| crystal | space group | system | theory | remark | calculated band-gap energy [eV] | experiment |
|---|---|---|---|---|---|---|
| rhombohedral HfO4Sn | #166 | - | HSE06@PBE | - | 3.85 | - |
| tetragonal AgC2ZnZr | #119 | 3 GPa | DFT-PBEsol | - | 0.00 | - |
| SnBi4Te7 | P-3m1 | +2.4% biaxial strain in the (0001) plane | HSE06@PBE | doubtful: the step to a band edge, which was taken from another method's bands, may not hold here | 0.40 | - |
| D023 MnPd3 | I4/mmm | - | DFT-PBE | - | 0.00 | - |
| monoclinic OsSSb | #14 | - | DFT (LDA) | - | 1.17 | band gap 1.2 eV (thermal gap, from data above 700 K, resistivity vs temperature) |
| AgGaV2O6 | P4/mmm | - | DFT-PBEsol | - | 0.00 | - |
| orthorhombic F3ISn2 | #63 | under uniaxial strain of +0.5% in the [100] direction | HSE06@PBE | - | 3.00 | - |
| monoclinic GaHgSeTe | #5 | - | AM05 | - | 1.12 | - |